Computed values

anatase TiO2, Ni-for-Ti substitution, charge -2, spin 1, about D2d symmetry by DD-PBE0 on HSE06 geometries -> net unpaired spin on all nickel atoms combined 1.69 electrons, net unpaired spin on all oxygen atoms combined 0.24 electrons, net unpaired spin on all titanium atoms combined 0.07 electrons